Simulation summary

HSE06 predicts that BiAlI4Br2 (P-1) has a calculated minimum vertical gap between the valence and conduction bands of 3.25 eV and a calculated band gap with SOC of 2.12 eV.